DFT results

Task: estimate the MACE-MPA-0+D3(BJ) (machine-learned potential) result for C4H10Br2CuN10 (P-1, triclinic) (P = 4 GPa) (remark: without LO-TO splitting).
Answer: ω_max(Γ) 3468 cm^-1

Task: estimate the r2SCAN result for Ti5Cu3 (P4/mmm) (remark: without LO-TO splitting).
Answer: ω_max(Γ) 296 cm^-1

Task: estimate the r2SCAN result for Mn2O3 (R-3, rhombohedral) ((0001)-plane biaxial strain: -1%) (remark: without LO-TO splitting).
Answer: ω_max(Γ) 608 cm^-1

Task: estimate the LDA result for NbZn2 (I4/mmm, tetragonal) (remark: without LO-TO splitting).
Answer: ω_max(Γ) 235 cm^-1

Task: estimate the MACE-MPA-0 (machine-learned potential) result for Mn5Ni (P6_3/mmc, hexagonal) (remark: without LO-TO splitting).
Answer: ω_max(Γ) 326 cm^-1

Q: What does MACE-MPA-0 (machine-learned potential) give for CaMgMn4O10 (Amm2, orthorhombic) (remark: not the ground state; without LO-TO splitting)?
A: The ω_max(Γ) is 734 cm^-1.

Task: estimate the PBEsol result for TlY3 (Pm-3m, cubic) ((111)-plane biaxial strain: -0.75%) (remark: without LO-TO splitting).
Answer: ω_max(Γ) 177 cm^-1

Task: estimate the PBEsol result for ordered Mo0.25W0.75Co2 (P-4m2, tetragonal) (remark: without LO-TO splitting).
Answer: ω_max(Γ) 429 cm^-1